[r²SCAN] Zr2Fe2GeSi (Pmma): largest local moment = 2.68 μ_B, magnetic polarization J = 0.60 T, spin polarization ratio at the Fermi energy (absolute value) = 4 %, E(lowest non-FM order) − E(FM) = 17 meV per magnetic atom
[r²SCAN] Hf4 Na1 P7 U2 (C2/m) (remark: the magnetic order is undecided): largest local moment = 2.09 μ_B, magnetic polarization J = 0.07 T, spin polarization ratio at the Fermi energy (absolute value) = 30 %, E(lowest non-FM order) − E(FM) = 0.0 meV per magnetic atom
[r2SCAN+U] Mg11 Ni24 O36 Sn1 (Cmmm): largest local moment = 1.67 μ_B, magnetic polarization J = 0.00 T, E(lowest non-FM order) − E(FM) = -75 meV per magnetic atom
[r²SCAN] Zr2Ta4Al7 (R-3m) (remark: the magnetic order is undecided): largest local moment = 0.17 μ_B, magnetic polarization J = 0.03 T, spin polarization ratio at the Fermi energy (absolute value) = 15 %
[HSE] As6 Ca6 Cu5 Ni1 (P-62m): largest local moment = 0.22 μ_B, magnetic polarization J = 0.01 T
[r²SCAN] Ag3 O6 Zr1 (R-3) (remark: the magnetic order is undecided): largest local moment = 0.07 μ_B, magnetic polarization J = 0.05 T, spin polarization ratio at the Fermi energy (absolute value) = 21 %, E(lowest non-FM order) − E(FM) = 0.0 meV per magnetic atom
[r²SCAN] YHfSn (P4/nmm) (remark: the magnetic order is undecided): largest local moment = 0.07 μ_B, magnetic polarization J = 0.01 T, spin polarization ratio at the Fermi energy (absolute value) = 14 %, E(lowest non-FM order) − E(FM) = 0.0 meV per magnetic atom
[GGA-PBEsol] Au2 Cr3 Ir2 (I4/mmm): largest local moment = 2.19 μ_B, magnetic polarization J = 0.00 T, spin polarization ratio at the Fermi energy (absolute value) = 0.00 %, E(lowest non-FM order) − E(FM) = -155 meV per magnetic atom
[r²SCAN] Mn31OsN32 (Pm-3m): largest local moment = 3.55 μ_B, magnetic polarization J = 0.03 T, spin polarization ratio at the Fermi energy (absolute value) = 10 %, E(lowest non-FM order) − E(FM) = -115 meV per magnetic atom
[r2SCAN+rVV10] Al16 In15 Sb31 Tc1 Te1 (Cm) (remark: the magnetic order is undecided): largest local moment = 0.65 μ_B, magnetic polarization J = 0.01 T, E(lowest non-FM order) − E(FM) = -1 meV per magnetic atom
[HSE] Co3 Mg16 O19 (R-3): largest local moment = 2.62 μ_B, magnetic polarization J = 0.00 T, E(lowest non-FM order) − E(FM) = -7 meV per magnetic atom
[r²SCAN] Ir2 O6 Pd1 (P42/mnm) (remark: the magnetic order is undecided): largest local moment = 0.29 μ_B, magnetic polarization J = 0.12 T, spin polarization ratio at the Fermi energy (absolute value) = 37 %, E(lowest non-FM order) − E(FM) = 0.0 meV per magnetic atom